Computed values

Q: What does DFT (PBEsol) give for Mn2FePd3Ni3 (R32) (remark: not the ground state)?
A: The magnetic moment is 1.38 μB/atom.

Q: What does r2SCAN meta-GGA give for AlFeLa₂O₆ (#87) (remark: not the ground state)?
A: The magnetic moment is 0.50 μB/atom.

Q: What does DFT (PBEsol) give for Zr₆MoHfO₁₆ (#23)?
A: The magnetic moment is 0.08 μB/atom.

Q: What does r2SCAN meta-GGA give for the (010) surface of Mn3ReO6 (P21/c) (7.8 Å film) (remark: not the ground state; doubtful)?
A: The magnetic moment is 1.27 μB/atom.